DFT results

Formula & Functional & Remark & Result \\
\hline
the gas-phase reaction [BaCl2]2 → 2 BaCl2 & ωB97M(2)//PBE0-D3(BJ) & not checked against measurements & Δ$_{diss}$H(298 K) 235.5 kJ/mol \\
gas-phase reaction [BH2I]2 → 2 BH2I & r2SCAN-D4//PBE0-D3(BJ) & not checked against measurements & Δ$_{diss}$H(298 K) 118.1 kJ/mol \\
gas-phase reaction [GaCl]2 → 2 GaCl & ωB97M-V//PBE0-D3(BJ) & - & Δ$_{diss}$H(298 K) 59.3 kJ/mol; ΔG$_r$ at 298 K and 1 bar 21 kJ/mol; ΔG$_r$ at 500 K and 1 bar -6 kJ/mol; ΔG$_r$ at 700 K and 1 bar -32 kJ/mol \\
gas-phase reaction [MoOCl4]2 → 2 MoOCl4 & CCSD(T)//PBE0-D3(BJ) & not checked against measurements & Δ$_{diss}$H(298 K) 42.3 kJ/mol \\
gas-phase reaction [Lu(NH2)3]2 → 2 Lu(NH2)3 & r2SCAN-D4//PBE0-D3(BJ) & not checked against measurements & Δ$_{diss}$H(298 K) 278.7 kJ/mol \\
gas-phase reaction [Mg(NHMe)2]2 → 2 Mg(NHMe)2 & CCSD(T)//PBE0-D3(BJ) & not checked against measurements & Δ$_{diss}$H(298 K) 260.2 kJ/mol \\
the gas-phase reaction [Y(vinyl)3]2 → 2 Y(vinyl)3 & r2SCAN-D4//PBE0-D3(BJ) & not checked against measurements & Δ$_{diss}$H(298 K) 201.6 kJ/mol \\
gas-phase reaction Sc2(N(CH3)2)6 → 2 Sc(N(CH3)2)3 & optB88-vdW//PBE0-D3(BJ) & not checked against measurements & enthalpy change of dissociation at 298 K 244.9 kJ/mol \\
gas-phase reaction [SbI3]2 → 2 SbI3 & ωB97M(2)//PBE0-D3(BJ) & not checked against measurements; the dimer is a loose pair & Δ$_{diss}$H(298 K) 33.4 kJ/mol \\
gas-phase reaction [Cd(OMe)2]2 → 2 Cd(OMe)2 & CCSD(T)//PBE0-D3(BJ) & not checked against measurements & Δ$_{diss}$H(298 K) 154.5 kJ/mol \\
gas-phase reaction [AlH2(OMe)]2 → 2 AlH2(OMe) & ωB97M-V//PBE0-D3(BJ) & not checked against measurements & Δ$_{diss}$H(298 K) 243.3 kJ/mol; ΔG$_r$ at 298 K and 1 bar 186 kJ/mol; ΔG$_r$ at 500 K and 1 bar 145 kJ/mol; ΔG$_r$ at 700 K and 1 bar 106 kJ/mol \\
gas-phase reaction [Nb(NMe2)5]2 → 2 Nb(NMe2)5 & r2SCAN-D4//PBE0-D3(BJ) & not checked against measurements; the dimer is a loose pair & Δ$_{diss}$H(298 K) 26.2 kJ/mol \\